| crystal | system | method | remark | Xe 3d5/2 BE shift from Xe with 2 bonded F neighbors in XeF2 vapor [eV] |
|---|---|---|---|---|
| NH2- and H-passivated Si(100)-2×1 (one of each per dimer, NH2 lining one side of the row and H the other) | Xe atom (no bond to the surface) of reacted XeF2 (split into Xe (with no bond to the surface) and 2 × F (on Si)), 0.85 nm⁻² coverage | PBEsol ΔSCF on r²SCAN+rVV10 geometries | not checked against measurements; other products may be lower | -4.41 |
| clean GaN(10-10) surface | Xe atom (bonded to 2 F) of intact adsorbed XeF2, 1.01 nm⁻² coverage | HSE06 ΔSCF on r²SCAN+rVV10 geometries | not checked against measurements; at best metastable, as a reacted form is lower; less sure, as electrons probably drifted into a level that the hole pulls down | -3.63 |